Ge replacing Mn (Ge_Mn) (4-fold site) in CuMn5S8 (I-4m2) (1 in 10) was studied in DFT (r2SCAN) (remark: doubtful), where its substitution energy equals 1.51 eV.
Within HSE12s, neutral antisite Ti on the Pt sublattice (Ti_Pt) (next to 2 Pt, 8 Si and 4 W) in TiWPt2Si4 (P4/mmm) (32-atom cell) is found to have a density of states within about 0.4 eV of the Fermi level of 0.410 states/eV per atom.
F substituting for O (site 3 of 4) in Li2CrO4 (R-3) (1 in 24) was studied in DFT (r2SCAN), where its calculated gap between filled and empty levels equals 0.666 eV.
Within hybrid DFT (HSE06), a MoNiP(110) slab (Pnma) (9.2 Å film) is found to have a calculated band gap of 0.00 eV. When bulk MoNiP (Fe2P type, P-62m) is measured, the band gap is 0 eV (a metal, no gap).
Within DFT (LDA), MnAu2Ag (I-4m2) (remark: doubtful: it includes the strain energy of another functional's geometry) is found to have a formation energy of 0.14 eV per atom.
Within v2-sregTM, a Hf3Ir2CuAl3(10-10) slab (P-62m) (12.4 Å film) is found to have a work function of 4.23 eV.
CrMnCoSi (F-43m) was studied in DFT (r2SCAN) (remark: doubtful), where its shear modulus (Hill average) equals 38.59 GPa, its Young's modulus (Hill average) equals 108.3 GPa, its elastic constant C11 equals 198.5 GPa, its elastic constant C12 equals 180.0 GPa, its elastic constant C44 equals 89.08 GPa and its Poisson's ratio (Hill average) equals 0.403.
A neutral Cs vacancy (V_Cs) in CsRbPtC2 (P3m1) (30-atom cell) was studied in DSH, where its calculated widest gap near the Fermi level equals 1.873 eV, its net spin moment of the cell equals 1 μB and its largest spin moment on one atom equals 0.109 μB.
Hf2V3Fe (R-3m) was studied in hybrid DFT (HSE06), where its density of states within about 0.4 eV of the Fermi level equals 0.743 states/eV per atom.
Within DFT (r2SCAN), Al replacing Si (Al_Si) (site 1 of 6) in Si3C2Ge (P1) (1 in 12) is found to have a lattice constant a of 3.249 Å, a lattice constant b of 5.943 Å, a lattice constant c of 8.879 Å, a mean distance from the doped site to its 3 nearest neighbours of 1.997 Å and a change in volume per atom of 0.583 %.
Pb substituting for Al in Fe3Al (I4/mmm) (1 in 8) was studied in DFT (PBEsol), where its density of states within about 0.4 eV of the Fermi level equals 0.956 states/eV per atom, its spin polarisation near the Fermi level equals -30.55 %, its net spin moment of the cell equals 47.38 μB and its largest spin moment on one atom equals 2.448 μB.
a Mn3Cu4Ge2(10-10) slab (P-62m) (17.9 Å film) was studied in DFT (PBEsol), where its magnetic moment equals 1.06 μB per atom.
A neutral Co vacancy (V_Co) (site 3 of 6) in Ta2NbMoCo12 (C2) (32-atom cell) was studied in DFT (PBEsol), where its mean outward shift of the defect site's first shell of neighbours equals -0.016 Å and its largest shift of a host atom equals 0.097 Å.
MnFe2Ni5 (C2/m) was studied in DFT (r2SCAN), where its lattice constant a equals 7.795 Å, its lattice constant b equals 3.619 Å and its lattice constant c equals 7.272 Å.
Within DFT (r2SCAN), Sc2PtPdGa4 (Amm2) is found to have a formation energy of -0.88 eV per atom.
Within hybrid DFT (HSE06), a neutral Be vacancy (V_Be) (12-fold site) in Be12Nb (I4/mmm) (52-atom cell) is found to have a density of states within about 0.4 eV of the Fermi level of 0.161 states/eV per atom.
a CoNi2Al2(10-11) slab (R-3m) (9.1 Å film) was studied in hybrid DFT (HSE06), where its density of states within about 0.2 eV of the Fermi level equals 0.289 states/eV per atom, its spin polarisation near the Fermi level equals -1.70 % and its largest spin moment on one atom equals 1.647 μB.
Within HSE12, chalcopyrite cadmium silicon arsenide is found to have a calculated band gap of 1.76 eV. As measured, it has a band gap of 1.55 eV (chalcopyrite).
Within HSE12s, Rb2Al2Se3S (P1) is found to have a median energy of the optical transitions of 7.543 eV.
Sr2Pd3ZnAl4 (P-4m2) was studied in DFT (r2SCAN), where its lattice constant a equals 4.408 Å, its lattice constant c equals 10.40 Å, its density equals 5.486 g/cm³, its mean distance to the nearest neighbour equals 2.722 Å and its mean distance from Al to its 4 nearest neighbours equals 2.563 Å.
A (110) slab of WN (tungsten mononitride) (Pm-3m) (12.5 Å film) was studied in r2SCAN+SOC, where its surface energy equals 3.56 J/m².
P substituting for Ge in VCoGe (F-43m) (1 in 8) was studied in r2SCAN+rVV10, where its net spin moment of the cell equals 0.969 μB and its largest spin moment on one atom equals 0.956 μB.
stannite Zn2CuGaSe4 was studied in DFT (PBEsol), where its elastic constant C44 equals 40.27 GPa, its Poisson's ratio (Hill average) equals 0.312, its longitudinal speed of sound in a polycrystal equals 4.442 km/s, its transverse speed of sound in a polycrystal equals 2.321 km/s and its elastic Debye temperature equals 275.9 K.
Within DFT (r2SCAN), a neutral Al vacancy (V_Al) in TiAlN (I-4m2) (30-atom cell, from the pure elements) is found to have a formation energy of 0.82 eV.